DFT results

[r2SCAN meta-GGA] LaCoNiP2 (No. 119), +1% equibiaxial strain in (001) (remark: doubtful: two programs disagree under PBEsol): c-axis length = 10.98 Å, relative change in the (001) interplanar spacing = -1.345 %